HSE06 predicts that a substitutional Co impurity at the Y site (Co_Y) in YAG (Al5O12Y3) (#230) (using elemental reference phases for the atomic chemical potentials) (remark: a hybrid suits this metal reservoir poorly; not checked against measurements) has a defect formation energy E^f for a mid-gap Fermi level of 6.66 eV, a stable charge state q at midgap E_F of -1 e, a charge-state +2 formation energy (E_F at the VB maximum) of 6.88 eV, a charge-state +1 formation energy (E_F at the VB maximum) of 7.29 eV, a charge-state 0 formation energy (E_F at the VB maximum) of 8.01 eV and a charge-state -1 formation energy (E_F at the VB maximum) of 9.80 eV.

rev-vdW-DF2 with HSE06 band edges predicts that Zr on Al's site in GaAl3P4 (P-43m) (an ordered alloy, with the pure elements as reservoirs) (remark: not checked against measurements) has a defect formation energy E^f for a mid-gap Fermi level of 0.98 eV and a stable charge state q at midgap E_F of 1 e.